First-principles data

Within r2SCAN+rVV10, the reaction BuCN → C5H8N* + H* (by C-H scission; BuCN = pentanenitrile) on bare Mo(110) surface (in-plane cell area 1.12 nm²) is found to have a C–H separation at the saddle point for the bond that breaks of 1.61 Å, a lower bound on the imaginary frequency of the transition state of 1043 cm-1 and a zero-point energy correction to the transition-state energy relative to the separated reactants of -0.21 eV.
The reaction Et2S → C4H9S* + H* (by C-H scission; Et2S = diethyl sulfide) on bare Ru(0001) surface (in-plane cell area 1.01 nm²) was studied in r2SCAN+rVV10, where its C–H separation at the saddle point for the bond that breaks equals 1.45 Å, its lower bound on the imaginary frequency of the transition state equals 884 cm-1 and its zero-point energy correction to the transition-state energy relative to the separated reactants equals -0.16 eV.
The reaction Hf(OtBu)4 → C16H35HfO4* + H* (by C-H scission; Hf(OtBu)4 = tetrakis(tert-butoxo)hafnium) on bare Cu(111) surface (in-plane cell area 1.48 nm²) was studied in r2SCAN+rVV10, where its C–H separation at the saddle point for the bond that breaks equals 1.75 Å and its lower bound on the imaginary frequency of the transition state equals 904 cm-1.